Simulation summary

rhombohedral AlNdH$_6$ [R-3m] was studied in r2SCAN, where its electron DOS mass m$_{de}$ equals 0.38 m_0, its effective density of states at the conduction band edge at room temperature equals 5.9e+18 cm^-3, its energy difference between the first and second conduction bands equals 1.31 eV, its hole effective mass m$_h$* equals 0.84 m_0, its m$_{dh}$* equals 2.5 m_0 and its effective valence band density of states (300 K) equals 9.7e+19 cm^-3.

Sr2SnTe4 [Ama2] was studied in r2SCAN+rVV10, where its electron DOS mass m$_{de}$ equals 0.32 m_0, its effective density of states at the conduction band edge at room temperature equals 4.6e+18 cm^-3, its energy difference between the first and second conduction bands equals 0.71 eV, its hole effective mass m$_h$* equals 1.1 m_0, its m$_{dh}$* equals 2.7 m_0 and its effective valence band density of states (300 K) equals 1.1e+20 cm^-3.

Within r2SCAN+U, UV2O6 [P42/mnm] is found to have an electron DOS mass m$_{de}$ of 16 m_0, an effective density of states at the conduction band edge at room temperature of 1.6e+21 cm^-3, a gap to the next-higher conduction band in the same spin channel of 0.00 eV, an exchange splitting between the conduction band minima of the two spin channels of 0.27 eV, a hole effective mass m$_h$* of 3.5 m_0 and a m$_{dh}$* of 5.7 m_0.

Within r2SCAN, monoclinic Ag$_2$SeO$_3$ [P2$_1$/c] is found to have an electron DOS mass m$_{de}$ of 0.96 m_0, an effective density of states at the conduction band edge at room temperature of 2.3e+19 cm^-3, an energy difference between the first and second conduction bands of 0.58 eV, a hole effective mass m$_h$* of 3.8 m_0, a m$_{dh}$* of 8.8 m_0 and an effective valence band density of states (300 K) of 6.6e+20 cm^-3.

Within r2SCAN, orthorhombic MgAc$_2$H$_8$ [Imm2] is found to have an electron DOS mass m$_{de}$ of 0.77 m_0, an effective density of states at the conduction band edge at room temperature of 1.7e+19 cm^-3, an energy difference between the first and second conduction bands of 1.31 eV, a hole effective mass m$_h$* of 0.58 m_0, a m$_{dh}$* of 1.2 m_0 and an effective valence band density of states (300 K) of 3.4e+19 cm^-3.

orthorhombic Mo$_4$Sm$_4$O$_{11}$ [Pbam] was studied in r2SCAN+U, where its electron DOS mass m$_{de}$ equals 8.5 m_0, its effective density of states at the conduction band edge at room temperature equals 6.2e+20 cm^-3, its gap to the next-higher conduction band in the same spin channel equals 0.00 eV, its exchange splitting between the conduction band minima of the two spin channels equals 0.01 eV, its hole effective mass m$_h$* equals 34 m_0 and its m$_{dh}$* equals 8.5 m_0.

tetragonal Cu$_2$Bi$_2$O$_2$SeS [P4mm] was studied in r2SCAN, where its electron DOS mass m$_{de}$ equals 0.54 m_0, its effective density of states at the conduction band edge at room temperature equals 9.9e+18 cm^-3, its energy difference between the first and second conduction bands equals 0.14 eV, its hole effective mass m$_h$* equals 1.1 m_0, its m$_{dh}$* equals 4.1 m_0 and its effective valence band density of states (300 K) equals 2.1e+20 cm^-3.

Within r2SCAN, monoclinic PuTl$_2$KF$_6$ [C2/m] is found to have an electron DOS mass m$_{de}$ of 0.39 m_0, an effective density of states at the conduction band edge at room temperature of 6.2e+18 cm^-3, a gap to the next-higher conduction band in the same spin channel of 0.71 eV, an exchange splitting between the conduction band minima of the two spin channels of 0.07 eV, a m$_{dh}$* of 13 m_0 and an effective valence band density of states (300 K) of 1.2e+21 cm^-3.

triclinic K$_2$FeCr$_2$O$_8$·2H$_2$O [P-1] was studied in r2SCAN+U, where its electron DOS mass m$_{de}$ equals 6.4 m_0, its effective density of states at the conduction band edge at room temperature equals 4e+20 cm^-3, its gap to the next-higher conduction band in the same spin channel equals 0.03 eV, its exchange splitting between the conduction band minima of the two spin channels equals 0.03 eV, its m$_{dh}$* equals 19 m_0 and its effective valence band density of states (300 K) equals 2.1e+21 cm^-3.

Within r2SCAN, orthorhombic WMg$_2$O$_5$ [Cmcm] is found to have an electron DOS mass m$_{de}$ of 1.6 m_0, an effective density of states at the conduction band edge at room temperature of 4.9e+19 cm^-3, an energy difference between the first and second conduction bands of 0.09 eV, a hole effective mass m$_h$* of 2.0 m_0, a m$_{dh}$* of 2.3 m_0 and an effective valence band density of states (300 K) of 8.5e+19 cm^-3.

Within r2SCAN, KCdAsF6 [P312] is found to have an electron DOS mass m$_{de}$ of 13 m_0, an effective density of states at the conduction band edge at room temperature of 1.1e+21 cm^-3, an energy difference between the first and second conduction bands of 0.50 eV, a hole effective mass m$_h$* of 12 m_0, a m$_{dh}$* of 20 m_0 and an effective valence band density of states (300 K) of 2.2e+21 cm^-3.

Within r2SCAN+rVV10, triclinic C$_8$H$_8$N$_4$S [P-1] is found to have an electron DOS mass m$_{de}$ of 6.1 m_0, an effective density of states at the conduction band edge at room temperature of 3.8e+20 cm^-3, an energy difference between the first and second conduction bands of 0.27 eV, a hole effective mass m$_h$* of 3.4 m_0, a m$_{dh}$* of 3.6 m_0 and an effective valence band density of states (300 K) of 1.7e+20 cm^-3.